Compound; Space group; System; Functional; Volume [Å³/atom]
tetragonal HLiRb2Te; P4/mmm, #123; -; HSE06; 30.3
tetragonal intermetallic WMoSn; I4/mmm, #139; P = 4.5 GPa; r2SCAN; 18.2
Ca3Ag2Ga; Cmmm; -; PET-MAD-S 1.6 (machine-learned potential); 24.6
Zr3CoNi2Si3; P-62m; -; r2SCAN; 14.7